InAgMg14 [P4/mmm], neutral vacant Mg site (VMg) (site 5 of 5), supercell size: 32 atoms, reference: pure elements
functional: WC
remark: doubtful: it includes the strain energy of another functional's geometry
defect formation energy: 0.91 eV